With MACE-MPA-0+D3(BJ) (machine-learned potential), we obtain for C21H12OSe2 in P2/c (remark: doubtful: it relaxed to a cell whose proportions differ from the given one's by over 8%) a volume of 11.4 Å³ per atom. With GGA-PBEsol, we obtain for ordered Zn2SnTe1.5Se1.5 in C2/m an energy of formation of -0.29 eV per atom. With r²SCAN, we obtain for NdScSb in I4/mmm a net moment of 1.68 μB per atom. Calculations on NbS in P-6m2 (+1.5% uniaxial deformation along [1-100], cell otherwise fixed) with rev-vdW-DF2 yield a density of states within about 0.2 eV of the Fermi level of 0.644 states/eV per atom, a mean Fermi velocity of 5.423 10⁵ m/s, an energy relative to the unstrained cell of 2.916 meV/atom and a uniaxial stress, positive in tension of 4.113 GPa. With rev-vdW-DF2, we obtain for HfZrSe6 in Pm a reflectance at 589 nm of 35.40 %, a refractive index at 589 nm of 3.405, an extinction coefficient at 589 nm of 1.297, a refractive index at 193 nm of 1.559 and an extinction coefficient at 193 nm of 2.240. With MACE-MPA-0 (machine-learned potential), we obtain for MnAg2 in Pnma a bulk modulus of 90 GPa. With r²SCAN+rVV10, we obtain for Sc4PtCo2Ga in R-3m a density of states within about 0.2 eV of the Fermi level of 0.373 states/eV per atom, a spin polarisation near the Fermi level of 14.83 % and a largest spin moment on one atom of 1.550 μB. Calculations on MnPt7 in Cmmm with optPBE-vdW (remark: doubtful: it includes the strain energy of another functional's geometry) yield an energy of formation of -0.13 eV per atom. Calculations on CaScSb2 in I4/mmm (ε_biax = +1.2% in the (001) plane) with r²SCAN+rVV10 yield a density of states within about 0.2 eV of the Fermi level of 0.688 states/eV per atom, an energy relative to the unstrained cell of 1.982 meV/atom and a mean in-plane stress, positive in tension of 1.067 GPa. With r²SCAN, we obtain for ordered Hf0.75Ti0.25RhSi in P-1 a volume of 15.3 Å³ per atom. With GGA-PBEsol, we obtain for LaCoGe3 in I4mm (biaxially strained by +2% in the (001) plane, cell otherwise fixed) a density of states within about 0.2 eV of the Fermi level of 0.404 states/eV per atom, an energy relative to the unstrained cell of 10.80 meV/atom and a mean in-plane stress, positive in tension of 4.682 GPa. Calculations on Ca2GaNbO6 in I4/m with DD-r²SCANH yield a computed band gap of 6.04 eV. Calculations on Pd2S3 in R-3m with DFT-LDA yield an energy of formation of -0.36 eV per atom. With MACE-MPA-0 (machine-learned potential), we obtain for Pt3BiSb2 in Cmcm a volume of 22.2 Å³ per atom. With HSE, we obtain for CoIr4Zn in P4/mmm a density of states within about 0.2 eV of the Fermi level of 0.523 states/eV per atom, a spin polarisation near the Fermi level of 3.11 % and a largest spin moment on one atom of 2.174 μB. Calculations on Y3ScGa2Se6 in Cm (biaxially strained by +1.6% in the (100) plane, cell otherwise fixed) with HSE yield a computed band gap of 0.00 eV. With MACE-MPA-0 (machine-learned potential), we obtain for Sc3VHf3N8 in R-3m a bulk modulus of 213 GPa. Calculations on RaPb2P2 in P-3m1 with r²SCAN yield a hole mass (harmonic mean over directions) of 0.460 m_e. Calculations on Nb2Co2Al in Immm with r²SCAN yield an energy of formation of -0.19 eV per atom. With GGA-PBEsol, we obtain for Ga2In4As3Sb3 in P3m1 an elastic constant C44 of 21.62 GPa, a Poisson's ratio (Hill average) of 0.285, a Vickers hardness (empirical estimate) of 3.761 GPa, a longitudinal speed of sound in a polycrystal of 3.854 km/s, a transverse speed of sound in a polycrystal of 2.114 km/s and an elastic Debye temperature of 227.1 K. With PET-OMAD-S (machine-learned potential), we obtain for CsPdC2N2Br in I4/mmm (at 4 GPa) a volume of 20.7 Å³ per atom. With rev-vdW-DF2, we obtain for PbAs in C2/m (-3% [001] uniaxial strain) a volume of 30.1 Å³ per atom. Calculations on LiNbO3-type ZnSnO3 in R3c with SevenNet-0 (machine-learned potential) yield a volume of 11.8 Å³ per atom. With GGA-PBEsol, we obtain for PdCu2Ag in P4/mmm an energy of formation of -0.03 eV per atom. With SevenNet-l3i5 (machine-learned potential), we obtain for Co2Fe2Ni3 in Cm a volume of 10.9 Å³ per atom. Calculations on MgSiAsP in C2 (atomic ordering with C2 symmetry) with SCAN yield a hole mass (harmonic mean over directions) of 0.332 m_e and an energy relative to the I212121 order of 1.164 meV/atom. Calculations on Fe5CoRh2 in I4/mmm (biaxially strained by -2.25% in the (001) plane, cell otherwise fixed) with GGA-PBEsol yield a density of states within about 0.2 eV of the Fermi level of 0.775 states/eV per atom, a spin polarisation near the Fermi level of -45.55 %, a largest spin moment on one atom of 2.805 μB, an energy relative to the unstrained cell of 19.81 meV/atom and a mean in-plane stress, positive in tension of -11.56 GPa. With HSE06+D3(BJ), we obtain for Sn2ZrSe4Te2 in P-3m1 a density of states within about 0.2 eV of the Fermi level of 0.099 states/eV per atom. With rMS-RPBEl, we obtain for FeCo7 in Fmmm a computed band gap of 0.00 eV. With SevenNet-l3i5 (machine-learned potential), we obtain for ScTiCu4In2 in P4/mmm (P4/mmm site ordering, fraction of unlike pairs = 67%) an energy relative to the P4/mmm order with 100% unlike pairs of 158.7 meV/atom. Calculations on La2RhPdB2N2 in P-4m2 with SCAN yield an energy of formation of -1.25 eV per atom. Calculations on Co6Pd2Sn3Sb in Pmm2 with DFT-LDA yield a net moment of 0.35 μB per atom.